Compound	Space group	Case	Method	Remark	Work function [eV]
Bi2Sb2S3Se3	-	Si-for-Sb substitution (6-fold site) in a sheet, 1 in 12	LDA	doubtful	4.5
rhombohedral Ba2Pd6GaAl(11-20) slab	R-3, no. 148	10.0 Å film	r²SCAN	-	3.6
tetragonal Zr4CN(110) slab	I41md, no. 109	5.4 Å film	PBEsol	-	3.2
HfVS2Se2	Cm	sheet, 2 layers	HSEsol	doubtful	6.3
Ti5GeSb2	I4/mcm	(101) surface, 9.2 Å film	LDA	-	4.0
Pt2Au	-	thin film exposing the (0001) face, about 14 Å thick ({111} on the underlying cubic axes), with Ir for the outermost Pt	r²SCAN	-	6.0
orthorhombic PtNi2(010) slab	Cmcm, no. 63	11.0 Å film	MS-B86bl	-	5.2
SrRuGa	P4/nmm	(101) surface, 7.5 Å film	HSE06	-	3.6
CoNiCuAl	F-43m	(110) surface, 7.9 Å film	PBEsol	-	4.9
tetragonal Mg2La3In(110) slab	P4/mmm, no. 123	11.0 Å film	PBEsol	-	3.2
cubic NiCuTe(110) slab	F-43m, no. 216	8.2 Å film	HSE06	-	4.9
TaSn2Se6	-	neutral Se vacancy (next to 3 Sn) in a sheet, 27-atom cell	PBEsol	-	5.2